First-principles data

Sc2InAlN4 [P4/mmm, No. 123]; LDA; calculated widest gap in the density of states around E_F: 0.742 eV; calculated gap between the highest occupied and lowest unoccupied levels: 0.742 eV
(100) CaZrIr2Al surface [I-4m2, No. 119], 6.3 Å slab; HSE06; WF: 3.61 eV
La4Ti3O12 [R-3, No. 148]; HSE06; enthalpy of formation: -3.55 eV/atom
chalcopyrite CdGeP2 [I-42d], Sn substituting for P, 1 in 16; PBEsol+D3 (remark: doubtful: it includes the strain energy of another functional's geometry); substitution energy: 1.33 eV
SrPdBi2O6 [R3, No. 146], substitutional Te on the Bi site (site 2 of 2), 1 out of 8; r2SCAN (remark: doubtful: the cells may differ in a second way, such as a distortion that only some of them made, so their differences needn't come from the stated change); atomic volume change ΔΩ/Ω_0: 1.322 %
Ta2V3Rh [P63/mmc, No. 194], substitutional Hf on the Ta site, 1 out of 12; PET-OMat-S (machine-learned potential); substitution energy: -0.27 eV
K2CuCoH6 [P-3m1], (11-20) surface, 11.1 Å film; HLE17; valence band maximum below the vacuum level: 4.51 eV
Mg2IrCuO6 [R3, No. 146], substitutional Cd on the Cu site, 1 out of 4; r2SCAN (remark: doubtful); substitution energy: -0.52 eV
Co2HfSi2 [I4/mmm], Mg substituting for Co, 1 in 10; PBEsol; substitution energy: 2.52 eV
(101) Y3Ni2Zn surface [P4/mmm, No. 123], 12.9 Å slab; r2SCAN; nearest-neighbor distance averaged over all atoms: 2.812 Å; slab thickness d between the centres of the outermost atoms: 11.65 Å; shortest interatomic distance d_min: 2.605 Å
Sc3P [Pnma, No. 62], neutral P vacancy defect, supercell size: 32 atoms, chemical potential limit: Sc-rich; r²SCAN+rVV10; E_form: 0.85 eV
Ti2NbMoSe8 [P1, No. 1]; rVV10; lattice constant a: 3.484 Å; length of lattice vector b: 6.037 Å; c-axis lattice parameter: 13.27 Å
RhPtAg [P4/nmm, No. 129], substitutional Cu on the Ag site, Cu doping level: 12.5%; r2SCAN; electronic density of states near the Fermi level (within about 0.4 eV): 0.883 states/eV per atom
Ga3Al2P4Sb [Cm], (010) surface, 3.9 Å film; LDA; EA: 3.77 eV
Mn2Co8Al5In [P2/m, No. 10]; HSE06 (remark: doubtful: it includes the strain energy of another functional's geometry); enthalpy of formation: -0.26 eV/atom
Mn3PtNi4 [Cmmm, No. 65]; PBEsol+DMFT; largest long-lived d-shell local moment in the paramagnetic state: 3.653 μ_B; max. d-shell μ_inst: 3.791 μ_B
K2Ir2TeSe3 [Cm, No. 8]; HSE06; calculated electronic band gap: 1.87 eV
V2Pt9Au [P4/mmm], neutral Pt vacancy (site 1 of 4), 24-atom cell, from the pure elements; r2SCAN (remark: doubtful: it includes the strain energy of another functional's geometry); E_form: 0.87 eV
InGa5PAs5 [Pm, No. 6], substitutional Cd on the Ga site (site 4 of 5), 1 out of 10; r2SCAN; lattice constant a: 7.015 Å; length of lattice vector b: 4.048 Å; c-axis lattice parameter: 9.974 Å; average distance from the dopant site to its 4 nearest neighbors: 2.590 Å; atomic volume change ΔΩ/Ω_0: 1.628 %
Ni5Si [Pmmn, No. 59]; HSE03; net spin moment: 0.48 Bohr magnetons per atom
(110) Y5PdCu4 surface [P4/mmm, No. 123], 9.7 Å slab; r²SCAN+D3(BJ); electronic density of states near the Fermi level (within about 0.2 eV): 0.791 states/eV per atom
(10-10) Y3NiIn3Sn2 surface [P-62m, No. 189], 19.5 Å slab; mBEEF (remark: doubtful: it includes the strain energy of another functional's geometry); surface energy per unit area: 0.77 J m⁻²
InGaSSe [R3m, No. 160], substitutional Co on the In site (next to 1 Ga and 3 S), Co doping level: 25%; rVV10 (remark: doubtful: the moment doesn't fit the electron count, so bands are partly filled on this k-mesh); calculated gap between the highest occupied and lowest unoccupied levels: 0.000 eV
Rb2MgClBr3 [Immm]; PBEsol; bulk modulus K: 20 GPa